Within GGA-PBE, In incorporated on the Ge sublattice in GeSi2N4 in Cc (1/4 substitution) (remark: doubtful: it includes the strain energy of another functional's geometry) is found to have a substitution energy of 2.46 eV.